Simulation summary

Calculations on an Ag atom occupying a Hf lattice site (AgHf) in HZO [Pc, No. 7] (polar orthorhombic phase, Hf and Zr in alternate (001) planes, charge 0, spin 1/2, about C1 symmetry, nucleus: Zr with 7 O at 2.02 to 2.27 Å, 2.1 Å from the atom with the most spin) with HSE06 (remark: hardly checked against measurements for such a metal; the isotropic part is numerically unsure by about 3 MHz; the isotropic part lacks core polarization) yield an a_iso(⁹¹Zr) of 13.3 MHz.
With HSE06, we obtain for Ir on Zr's site in monoclinic ZrO2 [P21/c] (charge -2, spin 1/2, about C1 symmetry, nucleus: Zr with 7 O at 2.05 to 2.34 Å, 3.63 Å from the atom with the most spin) (remark: hardly checked against measurements for such a metal; this charge is never the stable one; the isotropic part is numerically unsure by about 3 MHz; the isotropic part lacks core polarization) an a_iso(⁹¹Zr) of -11.4 MHz.